Calculated properties

crystal  symmetry  system  functional  result  experimental value
Ta2H  Cm  -  rev-vdW-DF2  ΔEf -0.12 eV atom⁻¹  Ta2H (phase not stated): formation enthalpy -32.6 kJ/mol, or -0.113 eV/atom (single crystal, 298 K)
lanthanum titanium niobium oxide (LaTiNbO₆)  Pna2₁, no. 33  -  r²SCANh  cell volume per atom 12.5 Å³ per atom  -
K2PdCl4  P4/mmm  -  an independent-particle absorption spectrum (r²SCAN+rVV10, shifted to HSE06's gap)  Δn(589 nm) 0.229; n(589 nm) 1.77; calculated offset of the absorption edge above Eg 1.49 eV  refractive index 1.523 (at 589 nm, along c)
Ge2SCl2  Cmcm  start: r²SCAN  G₀W₀@r²SCAN  lowest direct QP gap from one-shot GW starting from r2SCAN 1.77 eV; energy of the minimum direct gap above Eg in r²SCAN-based G₀W₀ 0.07 eV  -
caesium hafnium chloride  P3̄m1, no. 164  -  r²SCAN+rVV10  cell volume per atom 29.7 Å³ per atom  -
monoclinic V₆C₅  C2/m, no. 12  -  r2SCAN  ΔEf -0.66 eV atom⁻¹  -
Pt4Cu3In  Im-3m  -  r2SCAN  volumetric mass density 15.60 g cm⁻³; cohesive energy per atom 4.84 eV atom⁻¹; N(EF) 0.195 per eV per atom  -
LuNiP  P-6m2  -  PBE  net magnetization 0.00 μ_B/atom  -
metaboric acid  P2₁2₁2₁, no. 19  gap: G0W0  the Bethe-Salpeter equation (on r²SCAN's bands, from G0W0's gap)  calculated first bright exciton energy (based on the G0W0 gap) 10.07 eV  -
ordered chalcopyrite zinc tin diphosphide  -  -  r²SCAN+rVV10  cell volume per atom 22.4 Å³ per atom  -
MgZr3Fe8  P-4m2  -  r2SCAN  max. atomic moment 2.49 Bohr magnetons; saturation magnetic polarisation Js 0.95 T; absolute value of the spin polarization at EF 7 %; energy gain of the FM state over the most stable alternative spin configuration 87 meV per magnetic atom  -
HfSb2S5  C2/m  -  r²SCAN+rVV10  largest principal effective mass of holes 3.26 m₀; energy separation to the next band at the valence band maximum 0.22 eV; minimum interband spacing to the next-higher band over near-edge electron states 0.04 eV; smallest energy separation to the next band among states near the valence band maximum 0.05 eV; average in-plane mh* 0.96 m₀  -
scandium molybdenum gallium silicide (Sc₂Mo₃GaSi₃)  P1̄, no. 2  -  PBEsol, Reuss's bound at 300 K  Reuss-averaged bulk modulus at room temperature (PBEsol) 166.7 GPa  -
Si(OH)₂F₂  Pbca, no. 61  -  r²SCAN+rVV10  cell volume per atom 7.5 Å³ per atom  -
cadmium dihydroxide  P3̄m1, no. 164  -  r²SCAN+rVV10  volumetric mass density 5.02 g cm⁻³; energy relative to competing phases -20 meV atom⁻¹  density 4.79 g/cm³ (hexagonal)
β-platinic oxide  -  temperature: 300  r2SCAN  largest principal value of the r2SCAN BTE lattice thermal conductivity tensor at room temperature 192.15 W/(m·K); lowest directional κL at room temperature (r2SCAN, phonon BTE) 88.61 W/(m·K); anisotropy factor κ_lat(max)/κ_lat(min) at room temperature from the BTE with the r2SCAN meta-GGA 2.17; r2SCAN-BTE orientationally averaged lattice thermal conductivity at room temperature in the isotopically pure limit 129.26 W/(m·K); average relative linewidth ⟨Γ/ω⟩ at room temperature from the r2SCAN phonon Boltzmann equation 0.3 %; κ-weighted median phonon MFP (r2SCAN, BTE, 300 K) 154.3 nm  -